MgZn2O3 (I4/mmm), at 4.5 GPa / PET-MAD-S 1.6 (machine-learned potential) / cell volume per atom 9.4 Å3/atom
NaTlSeS2 (Cc) / PET-MAD-S 1.6 (machine-learned potential) / cell volume per atom 27.5 Å3/atom